Computed values

We ran DFT-PBEsol on LaRhPoO6 (P312) (remark: without LO-TO splitting) and found that its highest optical phonon frequency at Γ is 637 cm⁻¹.
We ran SevenNet-0 (machine-learned potential) on tetragonal TiTaSb (I4/mmm) (remark: without LO-TO splitting) and found that its highest optical phonon frequency at Γ is 191 cm⁻¹.